Simulation summary

GGA-PBEsol predicts that Al on the Ru site at the coincidence interface between RuAl(110) and Ti-terminated TiN(111) (interface area per antisite atom 1.64 nm², commensurate at 13:21 surface cells, 11.3° twist, TiN strains 1.7% / -1.2%) (remark: the same calculation in r2SCAN missed its lab check; an idealized interface, with no sites tried inside the TiN; the conductor would break within itself first) has a Rice-Wang change in the work of separation per antisite atom (negative if embrittling) (antisite atom on the RuAl fracture surface) of -0.98 eV.
r²SCAN gives Ti-site Si at the (131) twin boundary in the C54 phase of TiSi₂ (one antisite atom per 0.73 nm², with a the shortest axis and c the longest) (remark: not checked against measurements) a Rice-Wang change in the work of separation per antisite atom (negative if embrittling) (antisite atom at its most stable site on either fracture surface) of -1.98 eV, a change in the work of separation per area (antisite atom at its most stable site on either fracture surface) of -0.43 J/m² and a free-surface segregation energy from a substitutional site in bulk TiSi2 (negative if bound) (antisite atom at its most stable site on either fracture surface) of -3.20 eV.
GGA-PBEsol predicts that Ni substituting for Al at the Σ9 (221)[1-10] symmetric tilt grain boundary in CsCl-type NiAl (one antisite atom per 0.74 nm²) (remark: not checked against measurements; the cut leaves faces that lie above the crystal's plain ones) has a Rice-Wang change in the work of separation per antisite atom (negative if embrittling) (antisite atom at its most stable site on either fracture surface) of 0.03 eV.
rev-vdW-DF2 predicts that Si substituting for Co at the coincidence interface of B20 CoSi(001) with two sheets of graphene (antisite coverage 1 atom per 0.77 nm², 4 surface cells matched to 15, twisted by 15°, graphene lattice strained 0.8% and -3%) (remark: the same calculation in r2SCAN missed its lab check; an idealized interface, with no sites tried inside the graphene; the interface was relaxed in a higher electronic state) has a Rice-Wang change in the work of separation per antisite atom (negative if embrittling) (antisite atom on the CoSi fracture surface) of -0.14 eV.
r²SCAN predicts that Ni substituting for Al at the coincidence interface of NiAl(110) with Si-terminated 3C-SiC(111) (one antisite atom per 1.16 nm², matched at 10:14 surface cells, rotated by 10.9°, SiC strained by 1.4% and -0.6%) (remark: this method missed its lab check; an idealized interface, with no sites tried inside the SiC; includes a transfer of charge that parted faces wouldn't have) has a Rice-Wang change in the work of separation per antisite atom (negative if embrittling) (antisite atom on the SiC fracture surface) of 2.04 eV and a change in the work of separation per area (antisite atom on the SiC fracture surface) of 0.28 J/m².
RPBE predicts that Sc-for-Al substitution at the CSL interface of Al₃Sc(111) and N-terminated TiN(111) (interface area per antisite atom 0.87 nm², commensurate at 1:4 surface cells, 0° twist, TiN strains -3.4% / -3.4%) (remark: the same calculation in r2SCAN missed its lab check; an idealized interface, with no sites tried inside the TiN; the conductor would break within itself first) has a Rice-Wang change in the work of separation per antisite atom (negative if embrittling) (antisite atom on the Al3Sc fracture surface) of 1.10 eV.
RPBE gives Al substituting on the Cu site at the (211) twin interface in the θ phase CuAl₂ (one antisite atom per 0.74 nm²) (remark: not checked against measurements) a Rice-Wang change in the work of separation per antisite atom (negative if embrittling) (antisite atom at its most stable site on either fracture surface) of -0.10 eV.
GGA-PBEsol predicts that Al occupying Co sites at the coincidence-lattice interface of CoAl(110) against Si-terminated SiC(111) of the 3C polytype (interface area per antisite atom 0.90 nm², commensurate at 8:11 surface cells, 12.4° twist, SiC strains 3.1% / -3.3%) (remark: the same calculation in r2SCAN missed its lab check; an idealized interface, with no sites tried inside the SiC; the host has moments that may be an artifact; the interface was relaxed in a higher electronic state) has a Rice-Wang change in the work of separation per antisite atom (negative if embrittling) (antisite atom on the CoAl fracture surface) of -0.80 eV.
r²SCAN gives Mo on the Si site at the coincidence interface between tetragonal MoSi₂(110) and Ta-terminated TaN(0001) in the WC structure (interface area per antisite atom 0.71 nm², commensurate at 4:9 surface cells, 0.1° twist, TaN strains 2.8% / 2.5%) (remark: this method missed its lab check; an idealized interface, with no sites tried inside the TaN; the host has moments that may be an artifact; the conductor would break within itself first) a Rice-Wang change in the work of separation per antisite atom (negative if embrittling) (antisite atom on the MoSi2 fracture surface) of -0.20 eV and a change in the work of separation per area (antisite atom on the MoSi2 fracture surface) of -0.05 J/m².
GGA-PBEsol gives Si substituting for Ni at the coincidence interface of Si-terminated NiSi2(111) with Ti-terminated TiN(111) (one antisite atom per 0.88 nm², matched at 7:12 surface cells, rotated by 10.9°, TiN strained by -2.8% and -2.8%) (remark: the same calculation in r2SCAN missed its lab check; an idealized interface, with no sites tried inside the TiN; the conductor would break within itself first) a Rice-Wang change in the work of separation per antisite atom (negative if embrittling) (antisite atom on the NiSi2 fracture surface) of 0.25 eV.
RPBE predicts that Si substituting for W at the coincidence interface of tetragonal WSi2(110) with Ta-terminated WC-type TaN(0001) (one antisite atom per 0.71 nm², matched at 4:9 surface cells, rotated by 0.2°, TaN strained by 3.1% and 2.3%) (remark: the same calculation in r2SCAN missed its lab check; an idealized interface, with no sites tried inside the TaN; the conductor would break within itself first) has a Rice-Wang change in the work of separation per antisite atom (negative if embrittling) (antisite atom on the WSi2 fracture surface) of -0.71 eV.
RPBE predicts that Mo substituting for Si at the (211) twin boundary in C11b MoSi₂ (one antisite atom per 0.85 nm²) (remark: not checked against measurements) has a Rice-Wang change in the work of separation per antisite atom (negative if embrittling) (antisite atom at its most stable site on either fracture surface) of 0.26 eV.